Computed values

1. Si<sub>3</sub>CN<sub>4</sub> (Pm): DD-PBE0 theoretical band gap 2.11 eV
2. Cd2HgTe3 (Imm2), (010) surface, 6.9 Å film: HSE06 electron affinity 3.62 eV
3. CaZnGe (P-62m): LDA density of states within about 0.2 eV of the Fermi level 0.134 states/eV per atom
4. InBr (Cmcm), Zn replacing In (Zn<sub>In</sub>), sublattice concentration 1/12: PBEsol lattice constant a 4.541 Å, lattice constant b 11.88 Å, lattice constant c 4.317 Å, mean distance from the doped site to its 9 nearest neighbours 3.196 Å, change in volume per atom -3.800 %
5. FrRbCu<sub>2</sub>Te<sub>2</sub> (Cm): PET-MAD-S 1.6 (machine-learned potential) bulk modulus 19 GPa
6. pyrochlore Gd<sub>2</sub>Sn<sub>2</sub>O<sub>7</sub>, Hf replacing Gd (Hf<sub>Gd</sub>), sublattice concentration 1/8: PBEsol lattice constant a 10.45 Å, mean distance from the doped site to its 8 nearest neighbours 2.350 Å, change in volume per atom -0.209 %
7. FeIr<sub>2</sub>Pt (I-4m2): BLYP net moment 0.79 μB per atom
8. Cu3Sn2Bi (P63/mmc), (10-10) surface, 10.9 Å film: HISS (remark: doubtful: it includes the strain energy of another functional's geometry) surface energy 0.59 J/m²